With r²SCAN with HSE06 band edges, we obtain for In on Zn's site in Zn2SnO4 (space group P4122) (on the 4a site with 6 O neighbours at a mean 2.13 Å, in the growth that favours it most, with chemical potentials relative to the elements of -0.42 eV for In and -0.48 eV for Zn) (remark: not checked against measurements) a formation energy in the +1 charge state with the Fermi level at the valence band maximum of -2.74 eV and a formation energy with the Fermi level at midgap of -1.10 eV. Calculations on Al on Mo's site in 2H-MoTe2 (space group P63/mmc) (with the pure elements as reservoirs) with HSE06 (remark: not converged with the cell's size; a hybrid suits this metal reservoir poorly; not checked against measurements) yield a formation energy in the +1 charge state with the Fermi level at the valence band maximum of 2.00 eV. Calculations on La on Ge's site in alpha-GeSe (space group Pnma) (in the growth that favours it most, with chemical potentials relative to the elements of -5.33 eV for La and 0 eV for Ge) with r²SCAN+rVV10 with HSE06 band edges + a hydrogenic model with r²SCAN's band mass (remark: not converged with the cell's size; not checked against measurements) yield a formation energy in the 0 charge state with the Fermi level at the valence band maximum of 1.68 eV. With HSE06, we obtain for W at the Hf position (W(Hf)) in triclinic HfZrO4 (space group P-1, triclinic) (ordered compound, μi set to the pure elements) (remark: a hybrid suits this metal reservoir poorly; not checked against measurements) a formation energy in the -2 charge state with the Fermi level at the valence band maximum of 16.79 eV. Calculations on F at the N position (F(N)) in zinc blende BN (at the chemical-potential limit giving the lowest formation energy, Δμ(F) = -4 eV, Δμ(N) = -2.63 eV (elemental references)) with r²SCAN with HSE06 band edges (remark: not checked against measurements) yield a formation energy in the +2 charge state with the Fermi level at the valence band maximum of -0.93 eV, a formation energy in the +1 charge state with the Fermi level at the valence band maximum of 3.04 eV, a formation energy in the 0 charge state with the Fermi level at the valence band maximum of 7.94 eV and a formation energy with the Fermi level at midgap of 4.86 eV. Calculations on Y at the Ca position (Y(Ca)) in fluorite CaF2 (at the chemical-potential limit giving the lowest formation energy, Δμ(Y) = 0 eV, Δμ(Ca) = -0.74 eV (elemental references)) with r²SCAN with HSE06 band edges (remark: not checked against measurements) yield a formation energy in the +1 charge state with the Fermi level at the valence band maximum of -7.35 eV, a formation energy in the -1 charge state with the Fermi level at the valence band maximum of 10.71 eV and a formation energy with the Fermi level at midgap of -2.63 eV. With r²SCAN+rVV10 with HSE06 band edges, we obtain for interstitial Mo (Mo(i)) in cubic InP (space group F-43m, cubic) (under the most favourable growth conditions for the dopant, Δμ_Mo = -0.74 eV relative to the elemental phase) (remark: a lower state may be missing; not checked against measurements) a formation energy in the +2 charge state with the Fermi level at the valence band maximum of 2.77 eV, a formation energy in the +1 charge state with the Fermi level at the valence band maximum of 3.33 eV and a formation energy with the Fermi level at midgap of 4.04 eV. Calculations on interstitial F (F(i)) in cubic BAs (under the most favourable growth conditions for the dopant, Δμ_F = -3.92 eV relative to the elemental phase) with r²SCAN with HSE06 band edges (remark: a lower state may be missing; not checked against measurements) yield a formation energy in the +1 charge state with the Fermi level at the valence band maximum of 4.05 eV, a formation energy in the 0 charge state with the Fermi level at the valence band maximum of 4.85 eV, a formation energy in the -1 charge state with the Fermi level at the valence band maximum of 5.88 eV and a formation energy with the Fermi level at midgap of 4.85 eV.